DFT results

## low-density amorphous structure of InGaZnO<sub>4</sub> at 5.53 grams per cubic centimetre, O atom (bonded to 2 In, 1 Ga and 1 Zn; to 1 In, 1 Ga and 1 Zn without the defect; 2.89 Å from the defect) at interstitial H (charge -1; as H on metal; nearest metals Zn at 1.6 Å, Zn at 1.7 Å, Zn at 2.5 Å, Zn at 2.9 Å and Zn at 3.1 Å)
HSE06 on r²SCAN geometries results
remark: such values missed their lab check; a learned potential made the glass; usually not the lowest form at this charge; includes a lasting rearrangement of the glass
quadrupole coupling C_Q of ¹⁷O: 2.87 MHz

## In-Ga-Zn oxide (amorphous, 4:2:3 metal atomic ratio), O atom (bonded to 2 In, 1 Ga and 1 Zn; to 2 In, 2 Ga and 1 Zn without the defect; 2.35 Å from the defect) at an O vacancy (charge 0; the missing O was bonded to 2 In and 1 Ga; nearest metals Ga at 1.4 Å, In at 1.8 Å, In at 2.3 Å, Zn at 2.7 Å and Zn at 3.4 Å)
HSE06 on r²SCAN geometries results
remark: such values missed their lab check; a learned potential made the glass
quadrupole coupling C_Q of ¹⁷O: 2.34 MHz

## amorphous In-Ga oxide (In:Ga = 3:1), O atom (bonded to 3 In and 1 Ga; 2.93 Å from the defect) at an O vacancy (charge 0; the missing O was bonded to 1 In and 2 Ga; nearest metals Ga at 1.6 Å, Ga at 1.9 Å, In at 2.0 Å, Ga at 3.2 Å and In at 3.2 Å)
HSE06 on r²SCAN geometries results
remark: such values missed their lab check; a learned potential made the glass
quadrupole coupling C_Q of ¹⁷O: -2.61 MHz

## In-Ga-Zn oxide (amorphous, 2:1:2 metal atomic ratio), O atom (bonded to 3 Zn; 2.90 Å from the defect) at interstitial H (charge -1; as a hydroxyl; nearest metals Ga at 2.4 Å, Zn at 2.4 Å, Zn at 2.6 Å, Zn at 2.7 Å and Zn at 2.9 Å)
HSE06 on r²SCAN geometries results
remark: such values missed their lab check; a learned potential made the glass; metals trap two of the electrons, and in HSE06 such forms are almost never as stable as charge +1; includes a lasting rearrangement of the glass
quadrupole coupling C_Q of ¹⁷O: 3.94 MHz

## In-Ga-Zn oxide (amorphous, 2:2:1 metal atomic ratio), O atom (bonded to 3 In and 1 Ga; 3.92 Å from the defect) at interstitial H (charge +1; as a hydroxyl; nearest metals Zn at 2.4 Å, Zn at 2.4 Å, In at 2.7 Å, In at 3.4 Å and Ga at 3.5 Å)
LAK on r²SCAN geometries results
remark: such values missed their lab check; a learned potential made the glass
quadrupole coupling C_Q of ¹⁷O: 1.96 MHz

## amorphous Ga-Zn mixed oxide with a molar Ga-to-Zn ratio of 2:1, O atom (bonded to 2 Ga and 1 Zn; 2.73 Å from the defect) at interstitial H (charge -1; as a hydroxyl; nearest metals Ga at 2.4 Å, Zn at 2.4 Å, Ga at 2.7 Å, Ga at 2.9 Å and Ga at 2.9 Å)
HSE06 on r²SCAN geometries results
remark: such values missed their lab check; a learned potential made the glass; metals trap two of the electrons, and in HSE06 such forms are almost never as stable as charge +1; includes a lasting rearrangement of the glass
quadrupole coupling C_Q of ¹⁷O: 5.22 MHz

## amorphous In-Zn mixed oxide with a molar In-to-Zn ratio of 1:1, O atom (bonded to 2 In and 2 Zn; 1.71 Å from the defect) at an O vacancy holding two H (charge +2; as one H on metal and a hydroxyl; the missing O was bonded to 4 In; nearest metals In at 2.0 Å, In at 2.1 Å, In at 2.4 Å, In at 2.6 Å and In at 3.5 Å)
HSE06 on r²SCAN geometries results
remark: such values missed their lab check; a learned potential made the glass
quadrupole coupling C_Q of ¹⁷O: -3.06 MHz

## In-Ga-Zn oxide (amorphous, 3:1:2 metal atomic ratio), O atom (bonded to 1 In, 2 Ga and 1 Zn at 2.01 to 2.15 Å), defect-free, quenched sample 3
HSE06 on r²SCAN geometries results
remark: such values missed their lab check; a learned potential made the glass
quadrupole coupling C_Q of ¹⁷O: -2.90 MHz

## amorphous In-Ga-Zn oxide (In:Ga:Zn = 1:2:1), O atom (bonded to 2 In, 1 Ga and 1 Zn; to 1 In, 1 Ga and 1 Zn without the defect; 2.42 Å from the defect) at an O vacancy holding two H (charge +2; as one H on metal and a hydroxyl; the missing O was bonded to 1 In, 2 Ga and 1 Zn; nearest metals Zn at 1.8 Å, In at 2.0 Å, Ga at 2.4 Å, Ga at 2.8 Å and Ga at 3.2 Å)
HSE06 on r²SCAN geometries results
remark: such values missed their lab check; a learned potential made the glass; includes a lasting rearrangement of the glass
quadrupole coupling C_Q of ¹⁷O: -2.72 MHz

## amorphous In2O3, O atom (bonded to 3 In; 3.12 Å from the defect) at an O vacancy (charge +2; the missing O was bonded to 4 In; nearest metals In at 2.2 Å, In at 2.3 Å, In at 2.3 Å, In at 2.7 Å and In at 3.6 Å)
r2SCAN meta-GGA results
remark: such values missed their lab check; a learned potential made the glass; includes a lasting rearrangement of the glass
quadrupole coupling C_Q of ¹⁷O: 4.62 MHz
field-gradient asymmetry η: 0.41

## In-Ga-Zn oxide (amorphous, 1:4:1 metal atomic ratio), O atom (bonded to 1 In and 2 Ga; 3.53 Å from the defect) at an O vacancy (charge 0; the missing O was bonded to 1 In and 2 Ga; nearest metals Ga at 1.3 Å, Ga at 1.7 Å, In at 2.5 Å, Ga at 3.1 Å and Ga at 3.4 Å)
r2SCAN meta-GGA results
remark: such values missed their lab check; a learned potential made the glass
quadrupole coupling C_Q of ¹⁷O: 3.47 MHz
field-gradient asymmetry η: 0.65